Computed values

Calculations on Ti₅W (space group No. 191) with r²SCAN+rVV10 yield a density of states within about 0.2 eV of the Fermi level of 0.988 states/eV per atom.
Calculations on Ru₃Co₄Ga (space group No. 123) (in the Fe₃Co₄Ga lattice) with WC yield a density of states within about 0.2 eV of the Fermi level of 1.360 states/eV per atom, a spin polarisation near the Fermi level of -26.88 % and a largest spin moment on one atom of 1.267 μB.
With GGA-PBEsol, we obtain for ordered Fe₂NiIn₀.₅Ga₀.₅ (space group No. 115) (in the Fe₄Ni₂AlGa lattice) a density of states within about 0.2 eV of the Fermi level of 0.605 states/eV per atom, a spin polarisation near the Fermi level of -22.37 % and a largest spin moment on one atom of 2.591 μB.
With r²SCAN+SOC, we obtain for La₄ZnAg₅ (space group No. 38) a density of states within about 0.2 eV of the Fermi level of 0.759 states/eV per atom.
Calculations on Sr₂AgBi (space group No. 123) (P4/mmm configuration 2 prior to optimization) with N12 yield a density of states within about 0.2 eV of the Fermi level of 0.339 states/eV per atom, a mean Fermi velocity of 5.526 10⁵ m/s and an energy relative to the P4/mmm (form 1) structure of -37.67 meV/atom.
As measured, Ca2MnO4 (I4/mmm) has an ordered moment of 2 μB (tetragonal, for Mn, 4.2 K). Calculations on Ca2MnO4 (space group I4/mmm) with TASK (remark: not the ground state) yield a density of states within about 0.2 eV of the Fermi level of 0.288 states/eV per atom, a spin polarisation near the Fermi level of 80.05 % and a largest spin moment on one atom of 2.928 μB.
Calculations on TiCoAl2 (space group P4/mmm) with LDA yield a density of states within about 0.2 eV of the Fermi level of 0.760 states/eV per atom and a mean Fermi velocity of 3.191 10⁵ m/s.
Calculations on Ni₃P₂ (space group No. 115) with GGA-PBEsol yield a density of states within about 0.2 eV of the Fermi level of 0.723 states/eV per atom.